substitutional aluminum (Al_Zn) with additional hydrogen near the a-Al2O3/a-InGaZn4O7 heterointerface, z = 0.1 Å into amorphous InGaZn4O7, with z = 0 at interface 1 by DFT (r2SCAN) (remark: one site in one model; a metastable level in HSE06; the glass itself may hold the carrier; the passivant doesn't stay bonded at the defect; the same calculation in HSE06 missed its lab check) -> Fermi level above the amorphous InGaZn4O7 VBM at which charge states +1 and 0 have equal formation energy 0.55 eV
oxygen interstitial close to the amorphous HfO2/amorphous InGaZn4O7 interface, 2.8 Å into the amorphous InGaZn4O7 from interface 1, bonded to 1 In + 1 O + 1 Zn at charge +1, bonded to 1 Ga + 3 Zn at charge -2 by DFT (r2SCAN) (remark: one site in one model; the glass itself may hold the carrier; the same calculation in HSE06 missed its lab check) -> Fermi level above the amorphous InGaZn4O7 VBM at which charge states +1 and 0 have equal formation energy 0.14 eV